Computed values

1. W (110), bare, (dimethylamino)trimethylsilane adsorbed, 1.13 nm² supercell: rev-vdW-DF2//r2SCAN+rVV10 (remark: this method missed its lab check on desorption) molecular ΔE$_{ads}$ (negative for binding) -1.11 eV
2. amorphous TiO2 with 4.1 OH per nm², carrying the product of Mo(CO)6 → Mo(CO)5* + CO, H2 adsorbed, 1.46 nm² cell: r2SCAN+rVV10 (remark: not checked against measurements; one patch of a glass that a learned potential made) molecular ΔE$_{ads}$ (negative for binding) -0.08 eV
3. Ru (0001), bare, ethanol adsorbed, 1.01 nm² supercell: rev-vdW-DF2//r2SCAN+rVV10 (remark: this method missed its lab check on desorption) molecular ΔE$_{ads}$ (negative for binding) -0.82 eV
4. dehydrated amorphous SiO$_{2}$ with 1.4 free OH groups per nm² and strained, exposed Si atoms, SiH3Cl adsorbed, 1.45 nm² supercell: r2SCAN+rVV10 (remark: not checked against measurements; one patch of a glass that a learned potential made; the slab has a lower form) molecular ΔE$_{ads}$ (negative for binding) -0.49 eV
5. bare TiN(100) slab, bis(ethylcyclopentadienyl)ruthenium adsorbed on a full inhibitor layer of 1,2,4-triazole (bound by triazole → C2H2N3* + ½ H2; 5.6 per nm²), 1.78 nm² supercell: rev-vdW-DF2//r2SCAN+rVV10 (remark: not checked against measurements) molecular ΔE$_{ads}$ (negative for binding) -0.94 eV
6. Pt (111), bare, tetrakis(dimethylamido)hafnium adsorbed on a full inhibitor layer of (dimethylamino)trimethylsilane (bound by SiMe3(NMe2) → SiC5H14N* + ½ H2; 1.8 per nm²), less one molecule per cell,, 1.67 nm² supercell: rev-vdW-DF2//r2SCAN+rVV10 (remark: not checked against measurements) molecular ΔE$_{ads}$ (negative for binding) -2.63 eV
7. Cu (111), bare, RuO4 adsorbed on a full inhibitor layer of pyridine (bound by pyridine → C5H4N* + ½ H2; 4.7 per nm²), less one molecule per cell,, 1.48 nm² supercell: r2SCAN+rVV10 (remark: not checked against measurements) molecular ΔE$_{ads}$ (negative for binding) -3.63 eV
8. AlN(0001), with NH2 on three in four of the top Al atoms and NH3 on the rest, tricarbonyl(1,3-cyclohexadiene)ruthenium adsorbed, 1.00 nm² cell: optB88-vdW//r2SCAN+rVV10 (remark: not checked against measurements; the polar slab has an unscreened field) molecular ΔE$_{ads}$ (negative for binding) -0.72 eV
9. a-HfO$_{2}$ slab with 6.7 surface OH per nm², tetrakis(tert-butoxo)hafnium adsorbed on a full inhibitor layer of trimethoxy(propyl)silane (bound by Si(nPr)(OMe)3 + H* → SiC5H13O2* + CH4O; 2.5 per nm²), less one molecule per cell,, 1.19 nm² supercell: r2SCAN+rVV10 (remark: not checked against measurements; crowded by its periodic images; one patch of a glass that a learned potential made) molecular ΔE$_{ads}$ (negative for binding) -1.15 eV
10. hydroxylated monoclinic ZrO2(-111), with 4.5 bridging OH per nm², H2 adsorbed on a full inhibitor layer of butanethiol (bound by BuSH + OH* → C4H9S* + H2O; 3.0 per nm²), 1.33 nm² cell: optB88-vdW//r2SCAN+rVV10 (remark: r2SCAN+rVV10 missed its lab check on layers' densities and losses; the reference surface relaxed to a lower form) molecular ΔE$_{ads}$ (negative for binding) -0.09 eV
11. wurtzite CoO(0001) with 5.7 bridging OH per nm² (a model of cobalt's native oxide), bis(cyclopentadienyl)ruthenium adsorbed, 1.40 nm² cell: rev-vdW-DF2//r2SCAN+rVV10 (remark: not checked against measurements; this method nearly closes the oxide's gap) molecular ΔE$_{ads}$ (negative for binding) -0.56 eV
12. a-Al$_{2}$O$_{3}$ slab with 7.2 surface OH per nm², MoOCl4 adsorbed on a full inhibitor layer of butylphosphonic acid (bound by BuPO3H2 + OH* → PC4H10O3* + H2O; 5.4 per nm²), less one molecule per cell,, 1.11 nm² supercell: rev-vdW-DF2//r2SCAN+rVV10 (remark: not checked against measurements; includes a rearrangement of the surface; one patch of a glass that a learned potential made; the reference layer relaxed to a lower form; the slab has a lower form) molecular ΔE$_{ads}$ (negative for binding) -0.82 eV
13. non-crystalline Si$_{3}$N$_{4}$ with 4.3 surface NH$_{2}$ and 4.3 surface NH per square nanometer, Mo(CO)6 adsorbed on a full inhibitor layer of acetylacetone (enol) (bound by Hacac + NH2* → C5H7O2* + NH3; 3.4 per nm²), 1.16 nm² supercell: r2SCAN+rVV10 (remark: not checked against measurements; one patch of a glass that a learned potential made; the slab has a lower form) molecular ΔE$_{ads}$ (negative for binding) -0.51 eV
14. Mo (110), bare, Mo(CO)6 adsorbed on a full inhibitor layer of 2,2,6,6-tetramethyl-3,5-heptanedione (enol) (bound by Hthd → C11H19O2* + ½ H2; 1.3 per nm²), 1.54 nm² supercell: r2SCAN+rVV10 (remark: not checked against measurements; it binds more strongly between the inhibitors) molecular ΔE$_{ads}$ (negative for binding) -0.53 eV
15. clean C54-TiSi$_{2}$(001) surface, HfCl4 adsorbed on a full inhibitor layer of acetic acid (bound by AcOH → C2H3O2* + H*; 3.2 per nm²), 1.57 nm² supercell: rev-vdW-DF2//r2SCAN+rVV10 (remark: not checked against measurements; the slab has a lower form) molecular ΔE$_{ads}$ (negative for binding) -1.44 eV